{"formula": "tetragonal niobium boride (Nb₃B₂)", "sg": "No. 127", "case": "(101) slab, 4.3 Å thin film", "xc": "r²SCAN+SOC", "calculated band gap [eV]": 0.0, "experiment": "bulk Nb3B2 (P4/mbm): band gap = 0 eV (metallic, no gap)"}
{"formula": "orthorhombic TaGeTe₄", "sg": "No. 36", "case": "sheet, 2 monolayers", "xc": "HSE06+D3(BJ)", "calculated band gap [eV]": 0.0}
{"formula": "hexagonal magnesium copper arsenide (MgCuAs)", "sg": "No. 186", "xc": "HSEsol", "calculated band gap [eV]": 0.4}
{"formula": "Co2Ag2Cu", "case": "(001) film, about 11 Å thick (on the ordered crystal's own axes), with Ru for the outermost Ag", "xc": "PBEsol+DMFT", "calculated band gap [eV]": 0.0}
{"formula": "Ti4AuIn3", "sg": "P4/mmm", "case": "(110) surface, 4.2 Å film", "xc": "hybrid DFT (HSE06)", "calculated band gap [eV]": 0.0}
{"formula": "MgHfSb", "sg": "P4/nmm", "case": "(001) surface, 14.7 Å film", "xc": "DFT-PBEsol", "calculated band gap [eV]": 0.0}
{"formula": "SrCaNi3", "sg": "P3m1", "xc": "DFT (LDA)", "calculated band gap [eV]": 0.0}
{"formula": "monoclinic Li₃AgCu₂P₂S₈", "sg": "No. 5", "xc": "PBEsol+D3(BJ)", "calculated band gap [eV]": 1.8}